Calculations on an ordered monolayer of the thiol C10H5F17S (R-SH → RS* + ½ H2, R = 1H,1H,2H,2H-perfluorodecyl) on bare Au(111) substrate (3.43 molecules per nm², 1 per cell) with rev-vdW-DF2 (remark: not checked against measurements; without the herringbone reconstruction) yield a work function of the bare surface of 5.47 eV.
With optB88-vdW on rev-vdW-DF2 geometries, we obtain for an ordered monolayer of the amine C4H11N (R-NH2 → RNH2*, R = butyl) on bare Cu(100) substrate (4.51 molecules per nm², 2 per cell) (remark: not checked against measurements; noisy by about 0.05 eV) a work function of the bare surface of 4.83 eV.